According to PBEsol, Si on Ru's site in a stack of amorphous HfO2 between Ru(0001) electrodes (electrode plane in contact with the oxide, interface 1, first shell of 1 Hf + 9 Ru, defect coverage 10.5×10¹³ cm⁻²) (remark: one site in one model; only its sign was checked against measurements) has a Δφ_bn (positive if EWF rises) of -0.06 eV. At the PBEsol level, a (001) superlattice of perovskite SrTiO3 and CaHfO3 (1 and 1 cation planes in turn, stress-free, space group Pc, pseudocubic axes a ≤ b, single domain at 0 K and fixed strain) (remark: the same calculation in r2SCAN+rVV10 missed its lab check; the cell is polar, so this may be a frozen ferroelectric's response; omits the quantum motion that keeps real SrTiO3 non-polar) shows an average total (electronic + ionic) dielectric constant of 51.3, a total (electronic + ionic) out-of-plane dielectric constant of 64.9, an ε_s along a of 44.5, a static dielectric tensor component ε_bb of 44.5 and an ε_c(0) of 65.0. According to r2SCAN+rVV10, the reaction MoCl5 → MoCl4* + Cl* at a full inhibitor layer of bis(dimethylamino)dimethylsilane (bound by SiMe2(NMe2)2 + 2 H* → SiC4H13N* + C2H7N; 2.0 per nm²), less one molecule per cell, on amorphous WO₃, OH coverage 4.1 nm⁻² (native WOx model) (surface cell area 1.46 nm²) (remark: not checked against measurements; an unconfirmed saddle; one patch of a glass that a learned potential made) has an E_TS − E(separated reactants) of -0.90 eV, an activation barrier relative to the adsorbed state of 0.96 eV and an inhibitor-induced shift in transition-state energy (inhibited minus uninhibited surface, each at its best site) of -0.17 eV. At the PBEsol ΔSCF on r2SCAN geometries level, the Oᵢ–Hᵢ center in bixbyite In₂O₃ (charge -1, atom: In with 6 O at 2.03 to 2.22 Å, 4.2 Å from the defect) (remark: such values missed their lab check, which had only other elements) shows an In 3d binding energy shift with respect to the corresponding site in the pristine bulk of -0.48 eV and an In 3d core-level shift with respect to the site-averaged pristine bulk value of -0.51 eV. At the r2SCAN level, WSi₂ in I4/mmm (C11b structure, equibiaxial tension in the (001) plane, out-of-plane stress relaxed) shows a mean in-plane Cauchy stress at a biaxial strain of 0.8% of 4.16 GPa, a mean in-plane Cauchy stress at a biaxial strain of 2% of 9.91 GPa, a mean in-plane Cauchy stress at a biaxial strain of 4% of 18.1 GPa, a mean in-plane Cauchy stress at a biaxial strain of 6% of 24.8 GPa, a mean in-plane Cauchy stress at a biaxial strain of 8% of 29.9 GPa and a mean in-plane Cauchy stress at a biaxial strain of 10% of 33.8 GPa. According to r2SCAN on r2SCAN+rVV10 geometries, a surface Ni atom (bonded to 6 Al and 4 Ni, and to Si of the adsorbate; 0.1 Å below the adsorbate-free surface's top heavy atom) beside reacted SiMe2Cl2 (split into C2H6ClSi (on Al and Ni) and Cl (on Al and Ni)) on clean (110) surface of NiAl (adsorbate coverage of 1.08 per nm²) (remark: other products may be lower) has a ground-state QTAIM charge of Ni of -1.91 e and a Bader charge on core-ionised Ni, counting the hole's positive charge of -1.12 e. At the HISS level, substitutional N at the O site in amorphous Ga₂O₃ (O site, d(Ga–O) = 1.82, 1.87, 2.16 Å in the defect-free cell) (remark: a learned potential made the glass; not checked against measurements, and a related check on crystals missed; one site in one model) shows a V_O filling energy per ½N₂ (charge 0 vacant, -1 occupied, ε_F at the CBM, negative if energy is released) of -1.31 eV and a V_O filling energy per ½N₂ (charge +2 vacant, -1 occupied, ε_F at the CBM, negative if energy is released) of -3.29 eV. According to r2SCAN, a Zn atom (bonded to 3 O; to 4 O without the defect; 2.49 Å from the defect) at an O vacancy (charge 0; the missing O was bonded to 4 Zn; nearest metals Zn at 1.4 Å, Zn at 1.7 Å, Zn at 2.1 Å, Zn at 2.5 Å and Zn at 3.6 Å) in a-InZnO (In:Zn = 1:5) (remark: not checked against measurements; a learned potential made the glass; with the core hole its sign may differ) has a Zn 1s binding energy shift in the initial-state approximation, relative to the Zn mean in the pristine film of 1.07 eV and a change in the atom's initial-state Zn 1s binding energy on introducing the defect of 0.65 eV. At the r2SCAN+rVV10 level, Mo(CO)6 adsorbed on bare cubic TaN(100), distorted (surface cell area 1.54 nm²) (remark: not checked against measurements; a structure isn't fully relaxed; the ideal slab's distortion is peculiar to this cell) shows a molecular ΔE_ads (negative for binding) of -3.62 eV. According to DD-RSH-CAM, Si_Mo in 2H-MoTe₂ in P6₃/mmc has a (0/+1) CTL above the VBM of 0.29 eV, a (0/+1) CTL below the CBM of 0.85 eV, a (−1/0) CTL above the VBM of 0.59 eV and a (−1/0) CTL below the CBM of 0.55 eV. At the transition-state theory on HSE06-D3(BJ)//r2SCAN+rVV10 level, 3-hexyne adsorbed on hydroxylated monoclinic ZrO2(-111), with 4.5 bridging OH per nm² (1.33 nm² cell, gas at 10 Pa) (remark: not checked against measurements) shows a log10 of the equilibrium fractional coverage by the intact molecule at 250 °C, ignoring reactions of -4.5. According to ωB97M-V//ωB97X-D3(BJ), F⁺ ejection from gaseous CF₃OCF=CF₂ under electron impact (products: CF₃OCFCF + F⁺ + 2 e⁻) (parent molecule: perfluoro(methyl vinyl ether)) has a 0 K thermochemical limit for the reaction of 22.96 eV. At the a collision-limit estimate on ωB97M-V//PBE0-D3(BJ) level, the gas-phase reaction Zr(NiPr2)4 → Zr(NiPr2)3 + NiPr2 (remark: not checked against measurements; the functionals disagree widely) shows a log10 k_∞ (s⁻¹), upper bound, 200 °C of -15.8, a log10 k_∞ (s⁻¹), upper bound, 300 °C of -9.3 and a log10 k_∞ (s⁻¹), upper bound, 400 °C of -4.7. According to PBE0-D3(BJ) on r2SCAN+rVV10 geometries, the reaction Si-CH3 + H2 → Si-H + CH4 of one molecule with one Si-CH3 bond in methyl-terminated OSG (SiCOH) with Me/Si ≈ 0.33 (Si₃₀C₁₀O₅₅H₃₀ cell) (for one 1.84 Å Si–C bond selected for low transition-state energy, attacked Si coordinated by 3 O and 1 C, leaving C by 3 H and 1 Si, at 109°, 110° and 115° to the breaking bond) (remark: the glass is a bond-switching model) has a calculated E_g(Γ) before the molecule arrives of 8.08 eV, a calculated Γ-point electronic gap of the cell in the initial state (molecule in place, not yet reacted) of 8.13 eV, a calculated electronic gap of the cell at k = 0 in the transition state (TS) of 6.53 eV and a calculated product-state energy gap of the cell at the Gamma point of 8.12 eV. According to harmonic transition-state theory on RPBE//rev-vdW-DF2, the H-transfer step from adsorbed BH₂Br to the Mo(110) surface, BH₂Br* → BHBr* + H* has a log10 of the rate constant of the forward reaction in s⁻¹ at 200 °C of 8.9, a log10 of the rate constant of the forward reaction in s⁻¹ at 300 °C of 9.7, a log10 of the rate constant of the forward reaction in s⁻¹ at 400 °C of 10.3, a 300 °C reverse rate constant per site at unit coverages, log10(k/s⁻¹) of 8.1 and a log10 of the reactive sticking coefficient at 300 °C of 0.0. According to r2SCAN, a Ga atom (neighbours O at 1.82, 1.88, 1.88 and 1.88 Å; nearest metal Ga at 3.02 Å; 4.72 Å from the defect) at an O vacancy holding one H (charge 0; as H on metal; the missing O was bonded to 1 In and 2 Ga; nearest metals Ga at 1.9 Å, In at 2.1 Å, Ga at 2.1 Å, Ga at 3.1 Å and Ga at 3.6 Å) in a-InGaO (In:Ga = 1:5) (remark: not checked against measurements; a learned potential made the glass; this method's Ga and In couplings were 30 to 70% too small in two measured radicals; the isotropic part lacks core polarization; this form is never the stable one in HSE06) has an isotropic hyperfine coupling a_iso of gallium-69 of 122 MHz, a gallium-69 principal hyperfine value of least magnitude of 117 MHz, a ⁶⁹Ga hyperfine tensor eigenvalue of second-largest magnitude of 118 MHz and a gallium-69 principal hyperfine parameter A of largest magnitude of 131 MHz. According to LAK on r2SCAN geometries, an In atom (bonded to 6 O at 2.14 to 2.40 Å) in a-InGaO (In:Ga = 3:1) (sample 4, generated by quenching, no defect introduced) (remark: such values missed their lab check, which had only other elements; a learned potential made the glass) has a quadrupole coupling constant C_Q of ¹¹⁵In of 119 MHz. At the r2SCAN + transition-state theory with r2SCAN vibrations level, Rh₂Si in Pnma (Si-rich by 0.2 at.%) (remark: this method missed its lab check on diffusion in compounds; a lower path may exist) shows an E_a of the formula-unit net-transport diffusivity (not tracer) at 300 °C, ∥ b of 1.27 eV, a base-10 logarithm of the formula-unit diffusion coefficient for net, non-tracer transport along [010], in cm²/s, at 100 °C of -23.3, a base-10 logarithm of the formula-unit diffusion coefficient for net, non-tracer transport along [010], in cm²/s, at 300 °C of -17.2, a base-10 logarithm of the formula-unit diffusion coefficient for net, non-tracer transport along [010], in cm²/s, at 400 °C of -15.5, a pre-exponential factor of the net-transport (non-tracer) diffusion coefficient of whole formula units along the b axis of 9e-07 cm²/s and an activation volume of the effective mass-transport diffusion coefficient of complete formula units, non-tracer, ∥ b of 0.80 atomic volumes. At the PBEsol on HSE06 geometries level, a vacancy of C next to interstitial H in C in Fd-3m (charge -2, spin 1/2, about Cs symmetry) shows an integrated spin density summed over all C sites of 0.95 electrons and an integrated spin density summed over all H sites of 0.05 electrons. According to PBE0-D3(BJ)//ωB97X-D3(BJ), gaseous GeCl4 (name: germanium tetrachloride) (remark: not checked against measurements) has an adiabatic ionization energy of 11.15 eV, a vertical electron affinity EA_v of 0.79 eV, an adiabatic electron affinity (AEA) of 1.98 eV and a VDE of the anion of 3.56 eV. According to PBE0-D3(BJ)//ωB97X-D3(BJ), the gas-phase ion-pair formation e⁻ + InH(NMe2) → InH⁺ + NMe2⁻ + e⁻ (remark: not checked against measurements) has a 0 K thermochemical limit for the reaction of 8.57 eV. According to HSE06 on r2SCAN geometries, an O atom (bonded to 3 In and 1 Zn; 2.66 Å from the defect) at an O vacancy (charge +2; the missing O was bonded to 2 In and 2 Zn; nearest metals In at 2.4 Å, Zn at 2.5 Å, Zn at 2.5 Å, In at 2.7 Å and Zn at 3.0 Å) in amorphous phase of In-Ga-Zn-O with 5:1:3 cation stoichiometry (remark: such values missed their lab check; a learned potential made the glass) has an oxygen-17 quadrupolar coupling C_Q of -2.84 MHz. According to r2SCAN with HSE06 band edges, Y_Nb in rhombohedral LiNbO₃ in R3c (at the chemical-potential limit giving the lowest formation energy, Δμ(Y) = -8.67 eV, Δμ(Nb) = -7.72 eV (elemental references)) (remark: not checked against measurements) has a formation energy at the VBM for charge state +4 of -0.29 eV, a formation energy at the VBM for charge state +3 of 1.15 eV, a formation energy at the VBM for charge state +2 of 1.85 eV, a formation energy at the VBM for charge state +1 of 3.39 eV, a formation energy at the VBM for charge state 0 of 4.96 eV and a formation energy at the VBM for charge state -2 of 7.09 eV. At the transition-state theory on rev-vdW-DF2//r2SCAN+rVV10 level, tricarbonyl(trimethylenemethane)ruthenium adsorbed on a full inhibitor layer of trichloro(propyl)silane (bound by Si(nPr)Cl3 → SiC3H7Cl* + 2 Cl*; 1.3 per nm²), less one molecule per cell, on bare Ru(0001) (1.57 nm² cell, gas at 10 Pa) (remark: not checked against measurements; with estimated vibrations) shows a log10 of the equilibrium fractional coverage by the intact molecule at 250 °C, ignoring reactions of 0.0. According to r2SCAN, a Ga atom (bonded to 4 O; 3.46 Å from the defect) at interstitial H (charge -1; as H on metal; nearest metals In at 1.8 Å, In at 1.9 Å, Ga at 2.8 Å, In at 3.4 Å and Ga at 3.5 Å) in amorphous phase of In-Ga-Zn-O with 2:1:1 cation stoichiometry (remark: not checked against measurements; a learned potential made the glass; usually not the lowest form at this charge; without the cell's charged background, about 0.2 eV higher per unit of positive charge; with the core hole its sign may differ) has a Ga 1s binding energy shift in the initial-state approximation, relative to the Ga mean in the pristine film of 0.20 eV and a change in the atom's initial-state Ga 1s binding energy on introducing the defect of 0.00 eV. At the r2SCAN+rVV10 level, GeH₄/(2×2)-O/Ir(111) with a quarter monolayer of fcc-site O (molecularly adsorbed at 0.98 per nm²) (remark: at best metastable, as a reacted form is lower in r2SCAN+rVV10) shows a shortest adsorbate-surface Ge(ads)···Ir(surf) contact (non-bonded) of 3.91 Å and a maximum adsorption-induced Ge–H bond length change of 0.005 Å. According to LAK + Landauer transport, the bcc Mo(110) / Si-terminated fluorite CoSi2(111) junction (bottom-to-top order, 12:7 surface-cell match, maximum strain 1.7%, 24° twist between close-packed rows of successive crystals) (remark: the same calculation in r2SCAN missed its lab check on sharp joins of pure metals; an idealized interface) has an ASR (area-specific resistance) of 1.88 fΩ m², a ⟨R⟩ for electrons impinging from the bottom Mo lead of 69.0 %, an averaged electron reflection probability from the overlying CoSi₂ side of 58.4 % and an area-normalized Landauer conductance of 0.3391 ×10¹⁵ S/m². At the r2SCAN ΔSCF level, a Zn atom (with a share of the trapped electrons; neighbours O at 1.85 and 2.05 Å; nearest metal In at 2.53 Å; 2.18 Å from the defect) at an O vacancy (charge 0; the missing O was bonded to 1 In and 2 Zn; nearest metals In at 2.0 Å, Zn at 2.2 Å, Zn at 2.6 Å, Ga at 3.1 Å and Ga at 3.3 Å) in amorphous InGaZnO₄ with a low mass density of 4.75 g cm⁻³ (remark: not checked against measurements; a learned potential made the glass; includes a lasting rearrangement of the glass) shows a ΔBE(Zn 2p) relative to the Zn mean in the defect-free film of 0.39 eV. At the r2SCAN+rVV10 level, a T-phase (P42/nmc) HfO₂ (100) film with 8 layers of metal ions and vacuum on both sides (indexed with a = 3.6 Å, b = 3.6 Å, c = 5.2 Å, coverage of 4 H₂O per 37 Å² on each surface) (remark: not checked against measurements; it may have no barrier to the lower form; some molecules are loosely bound and turn easily; sensitive to the arrangement of H; only metastable) shows an average cation Bader charge in cation layer 1 (counted from the surface with the higher vacuum level) of 2.68 e, an average cation Bader charge in cation layer 2 (counted from the surface with the higher vacuum level) of 2.68 e, an average cation Bader charge in cation layer 3 (counted from the surface with the higher vacuum level) of 2.68 e, an average cation Bader charge in cation layer 4 (counted from the surface with the higher vacuum level) of 2.67 e, an average cation Bader charge in cation layer 5 (counted from the surface with the higher vacuum level) of 2.68 e and an average cation Bader charge in cation layer 6 (counted from the surface with the higher vacuum level) of 2.67 e. According to ωB97M-V/SMD//B3LYP-D4, the second transition state in the aqueous cleavage of the Si-Si bond of SiH-Si under the dimer of a nine-atom cage cut from Si(100) and capped with H (a cluster model of silicon) by OH⁻ (3 further explicit waters, etchant at 1 mol/L, associative path; at this point: Si-Si breaks) has a Si-Si WBO (bond to leaving group) of 0.26, an intrinsic atomic orbital partial charge on the central silicon atom of 0.62 e and an IAO partial charge of the leaving silicon atom of -0.22 e. At the LAK on r2SCAN geometries level, a Ga atom (neighbours O at 1.83, 1.84 and 1.85 Å; H at 1.86 Å; nearest metal Ga at 2.92 Å; 1.81 Å from the defect) at an O vacancy holding one H (charge 0; as H on metal; the missing O was bonded to 3 Ga; nearest metals Ga at 1.8 Å, Ga at 1.9 Å, Ga at 2.3 Å, Ga at 2.9 Å and Ga at 3.3 Å) in a-GaZnO (Ga:Zn = 5:1) (remark: a learned potential made the glass; this form is never the stable one in HSE06) shows a s-like net spin within the atom's PAW radius of 0.030 electrons, an on-site p spin magnetisation within the PAW radius of 0.051 electrons and a n_d↑ − n_d↓ in the atom's PAW sphere of 0.017 electrons. At the transition-state theory on rev-vdW-DF2//r2SCAN+rVV10 level, tricarbonyl(trimethylenemethane)ruthenium adsorbed on a full inhibitor layer of acetic acid (bound by AcOH → C2H3O2* + ½ H2; 5.6 per nm²) on bare TiN(100) slab (10 Pa gas pressure, 1.78 nm² cell) (remark: not checked against measurements; with estimated vibrations) shows a log10 of the equilibrium fractional coverage by the intact molecule at 250 °C, ignoring reactions of -10.7.